Simulation summary

Compound, System, Method, Remark, Gibbs energy barrier at 25 °C (largest rise from the reactants or any minimum reached first) [kJ/mol], "Log10 of the Eyring rate per bond in s⁻¹ (25 °C, 1 mol/L of etchant)"
Si-O bond-breaking step in wet etching of low-k OSG (modeled by the Si(CH₃)F₂-OSiH₃ cluster) by aqueous F⁻, "3 extra explicit H2O, [etchant] = 1 M, associative pathway", DLPNO-CCSD(T)/CBS//B3LYP-D4 plus ωB97M-V/SMD solvation, "this method missed its lab check; rough, as its top isn't a saddle", 76.8, -0.7
HF-induced splitting of Si(GeH₃)(OH)₂-GeH₃ (SiGe model cluster) at its Si–Ge bond under aqueous conditions, "no added explicit water, 1 mol L⁻¹ etchant, direct reaction path bypassing any adduct", LC-ωPBE-D3(BJ)/SMD//B3LYP-D4, this method missed its lab check; ωB97M-V's barriers for Ge and SiGe are far above those from measured etch rates, 159.5, -15.2